Calculated properties

In-doped MgZnO2 (Pmc2₁) with 3.12% of the Mg sites replaced by In (6.6×10²⁰ cm⁻³), non-SOC calculation, ordered alloy host at its undoped r2SCAN lattice constants, periodic neutral impurity array | LAK on r²SCAN geometries (remark: the same calculation in HSE06 missed its lab check) | Fermi level above the valence band edge 3.361 eV | rise of the absorption edge 0.512 eV | optical effective mass of the electrons 0.471 m_e | unscreened plasma energy 1.39 eV
a-GaZnO (Ga:Zn = 1:2), O atom (bonded to 1 Ga and 2 Zn; 3.98 Å from the defect) at interstitial H (charge +1; as a hydroxyl; nearest metals Zn at 2.4 Å, Ga at 2.4 Å, Zn at 2.5 Å, Zn at 2.7 Å and Ga at 2.9 Å) | LAK on r²SCAN geometries (remark: such values missed their lab check; a learned potential made the glass; the sign means little, as η is near 1) | quadrupole coupling C_Q of ¹⁷O 4.48 MHz
NbAs [I41md], free-standing 0.69 nm thick (100) film, 4 atomic layers, with 2.4 F atoms/nm² adsorbed in an ordered layer on the top face, 300 K, current along [001] | PBEsol on rescaled r²SCAN geometries (remark: not checked against measurements; a slightly lower magnetic state may exist; for the clean film: a slightly lower magnetic state may exist) | ratio to the clean film's ballistic conductance (along the same crystal direction) 0.836
triclinic ordered GeSe0.75S0.25 [P-1], Mo interstitial (Mo_{i}), ordered alloy | DD-RSH-CAM (remark: a lower state may be missing; less sure for a partly filled d or f shell; this method missed its lab check) | transition level above valence band (+3/+2) 0.58 eV | transition level below conduction band (+3/+2) 0.84 eV | transition level above valence band (+2/0) 0.72 eV | transition level below conduction band (+2/0) 0.70 eV
θ-aluminum(III) oxide, F on the O site (F_{O}), O site type: 3 × Al at mean 1.79 Å, spin polarization 1 μB at q = 0 and 0 μB at q = -1, metastable minimum used for q = -1 | hybrid DFT (HSE06) (remark: one charge is never the lowest (negative U); such barriers missed their lab check, and real ones can be far lower) | classical capture barrier from the configuration-coordinate curves (electron capture at charge 0) 0.15 eV | Marcus capture barrier (electron capture at charge 0) 0.14 eV | Marcus capture barrier (hole capture at charge -1) 2.49 eV
O-transfer step from adsorbed CCCH2CH2CH(O)CO to the Ir(100) surface, CCCH2CH2CH(O)CO* → CCCH2CH2CH(C)O* + O* | r²SCAN+rVV10//rev-vdW-DF2 (remark: not checked against measurements) | reaction energy (each species adsorbed separately) 0.11 eV
fluorinated bixbyite Y2O3(111), with 3.1 F per nm², top Y atom (originally bonded to 3 O and 3 F) carrying 1 CO, 1.94 nm² cell | r²SCAN+rVV10 (remark: a state may be metastable) | Bader charge of the Y atom 2.25 e | total Bader charge of the ligands 0.02 e | outward displacement of the Y atom 0.09 Å | length of the Y atom's shortest bond to the surface 2.19 Å | number of the Y atom's remaining bonds to the surface 6
reactant complex of the gas-phase protolysis Co(acac)2 + H2O2 → Co(acac)(OOH) + Hacac, quartet; Hacac: acetylacetone (enol), acac: acetylacetonate | r²SCAN-D4//ωB97X-D3(BJ) (remark: not checked against measurements) | enthalpy at 298 K relative to the separated reactants -41.7 kJ/mol
Ge(110) surface with its remaining dangling bonds terminated by H, reaction SiH2CH3* + H* → SiH2* + CH4(g) (elimination from an adsorbed fragment; the group's CH3 leaves with the other site's H) at two bonded surface atoms (Ge-SiH2CH3 and Ge-H), periodic surface cell, 1.36 nm² | transition-state theory on RPBE//r²SCAN+rVV10 (remark: not checked against measurements) | log10 of the rate constant of crossing the barrier in s⁻¹ (from the start of the path, 300 °C) -7.5 | log10 of the rate constant of crossing the barrier in s⁻¹ (from the start of the path, 400 °C) -4.4 | log10 of the rate constant of crossing the barrier in s⁻¹ (from the start of the path, 500 °C) -2.2
ZrO2(001) (monoclinic, hydroxylated, 7.5 bridging OH/nm²), band of the O-H stretch of hydrogen-bonded OH bonded to two Zr (2 modes per cell) at the reacting site before the step O-H* + HfCl4 → O-HfCl3* + HCl, supercell cross-section 1.1 nm² | r²SCAN+rVV10 (remark: such values missed their lab check in r2SCAN+rVV10; rough for a hydrogen-bonded group) | anharmonic wavenumber (Morse estimate) 3329 cm-1
antipolar orthorhombic (Pbca) Hf0.75Zr0.25O2 with La on 12.5% of the cation sites and compensating vacancies on 3.12% of the O sites, stress-free, one quasi-random Hf21Zr7La4O62 cell | r²SCAN+rVV10 (remark: not checked against measurements) | shortest edge of the pseudocubic cell 5.065 Å | middle edge of the pseudocubic cell 5.150 Å | longest edge of the pseudocubic cell 5.287 Å
theta-TaN(0001) terminated by Ta, ordered monolayer of the amine C8H19N (R-NH2 → RNH2*, R = octyl), 5.38 molecules/nm², 2 per cell | BEEF-vdW on rev-vdW-DF2 geometries (remark: this kind of calculation missed its lab check; such changes were mostly too negative) | change in work function on coating -3.10 eV
bare (10-10)-oriented ruthenium surface, ordered monolayer of the thiol C8H18S (R-SH → RS* + ½ H2, R = octyl), 4.36 molecules/nm², 1 per cell | BEEF-vdW on rev-vdW-DF2 geometries (remark: not checked against measurements) | reaction energy per molecule (from the uncoated surface and the gas, negative if favourable) -2.47 eV | work function of the uncoated surface 4.96 eV
bare rutile GeO2(110) slab, etch step *GeCl2 + HCl(g) → *GeCl2-Cl + H (on 1 O) (HCl splitting its H-Cl bond; once the site has reacted with 2 HCl), supercell cross-section 1.07 nm² | HSE06-D3(BJ)//r²SCAN+rVV10 (remark: not checked against measurements; other bonds change too; sensitive to the slab's thickness) | reaction energy (from the separated reactants to the product) -0.86 eV
interstitial O near the interface of amorphous Al2O3 on amorphous InGa3Zn2O8, 0.8 Å into the amorphous InGa3Zn2O8 from interface 1, bonded to 1 O + 1 Zn at charge +1, bonded to 1 Al + 1 Ga + 1 Zn at charge -2, Fermi level at the VBM of amorphous InGa3Zn2O8, against O2 molecules | DFT (r2SCAN) (remark: one site in one model; includes a wider rearrangement of the stack; the defect moves or rebonds away from this site; its depth differs with its charge; not checked against measurements) | formation energy (charge -1) 2.40 eV
(0001)-oriented AlN with three-quarters of a monolayer of fluorine atoms, referenced to the topmost aluminum layer, surface Al atom (bonded to 3 N, and to O of the adsorbate; 1.7 Å below the adsorbate-free surface's top heavy atom) beside intact adsorbed MeOH, areal coverage of 1.00 per square nanometer | PBEsol ΔSCF on r²SCAN+rVV10 geometries (remark: its lab check passed, but had no case like this; the slab has an unscreened polarization field; the slab's own field lowers the top's lines by roughly 0.55 eV against the substrate's; its calibration, in a metal, may not carry over; a bond of the surface opens) | core-level Al 2p3/2 binding energy (from the vacuum level of the adsorbate-free surface, calibrated to one measured line) 80.20 eV